Simulation summary

At the r²SCAN+rVV10 level, RbMnO₂ [Cmcm] shows a V/N of 18.6 Å³ per atom.